We ran DFT-HSE06 on the (110) face of hafnium monosulfide (HfS) [No. 109] (17.9 Å slab) and found that its computed bandgap is 0.33 eV.
We ran PBEsol+D3(BJ) on CaCdC4N4S4 [C2] and found that its computed bandgap is 2.67 eV.